First-principles data

At the r2SCAN meta-GGA level, Ti<sub>6</sub>Ta<sub>5</sub>NbN<sub>14</sub> (P1, triclinic) shows a net magnetization of 0.00 μB per atom.

At the r2SCAN meta-GGA level, Sc<sub>6</sub>GeSe<sub>5</sub> (C2/m, monoclinic) shows a formation energy of -1.72 eV atom⁻¹.

At the r2SCAN meta-GGA level, the (221) face of Au<sub>2</sub>Hg<sub>3</sub> (P4<sub>1</sub>32, cubic) (remark: perhaps lowered by a distortion) shows a surface energy per unit area of 0.20 J m-2.

According to r2SCAN meta-GGA, the (110) face of Sr<sub>2</sub>SnO<sub>4</sub> (P4<sub>2</sub>/ncm, tetragonal) has a surface energy per unit area of 1.09 J m-2.

At the r2SCAN+rVV10 level, H3PO2 (C2) shows an atomic volume of 11.3 Å^3/atom.

At the PBEsol, with HSE06's band energies level, CdBe<sub>3</sub>Te<sub>4</sub> (P-4m2, tetragonal) (carriers: holes) shows an acoustic-phonon share of the inverse hole mobility 1/μ<sub>h</sub> (nearest 5%) of 5 % and a hole DOS effective mass from the HSE06 band structure of 0.35 mₑ.

At the r2SCAN meta-GGA level, Ti₂KSbO₆ (Pmm2) shows an atomic volume of 13.2 Å^3/atom.

According to r2SCAN+U with the gap of HSE06, with independent particles, WMoO<sub>6</sub> (P2<sub>1</sub>/c, monoclinic) has a thin-film extinction coefficient (k) at λ = 248 nm of 1.46 and an index of refraction of the film at 248 nm of 2.94.